Calculated properties

Cs2Na2OIBr (I4mm) by HSE => calculated direct band gap 2.788 eV
KScGeBr3Cl3 (P1, triclinic) by LC-ωPBE => calculated direct band gap 9.158 eV
tetragonal scheelite bismuth orthovanadate by WC => calculated direct band gap 2.108 eV
MgSbSe2Br (C2/m) by r2SCAN+D4 => calculated direct band gap 1.972 eV
Mg4Sb2O (I4/mmm, tetragonal), lattice parameters set to Mg4Bi2O values by WC (remark: doubtful: the gap is so narrow that the bands may be crossed or inverted) => calculated direct band gap 0.768 eV
KCaScF6 (P-6) by MVS => calculated direct band gap 7.050 eV
Ba2Sc2O5 (P4/mmm, tetragonal) by HSE => calculated direct band gap 2.947 eV
La3O4Cl (P4/mmm) by HSE => calculated direct band gap 4.236 eV
Li3LuBr6 (R3, rhombohedral) by HISS+SOC => calculated direct band gap 6.442 eV
ordered Si0.5Ge0.5 (Pmma, orthorhombic) by TM => calculated direct band gap 0.580 eV
NaLiTeO4 (I-4, tetragonal), +0.8% [110] uniaxial strain by HSE => calculated direct band gap 5.032 eV, strain energy 0.077 meV atom⁻¹, applied uniaxial stress (σ > 0 for tension) 0.192 GPa
MgAl2Se4 (I-42m, tetragonal), +3% biaxial strain in (001), no Poisson relaxation by GW (G0W0@r2SCAN) => calculated direct band gap 3.594 eV